Formula & Space group & Method & Hill-averaged shear modulus G$_{H}$ [GPa] & VRH Young's modulus [GPa] & Elastic stiffness coefficient c$_{11}$ [GPa] & Elastic stiffness coefficient c$_{12}$ [GPa] & Elastic stiffness coefficient c$_{13}$ [GPa] & Elastic stiffness coefficient c$_{33}$ [GPa] \\
\hline
Co$_{2}$PdNi$_{4}$ & R$\bar{3}$m & EAM (force field) & 68.46 & 181.6 & 285.2 & 126.7 & 108.0 & 311.4 \\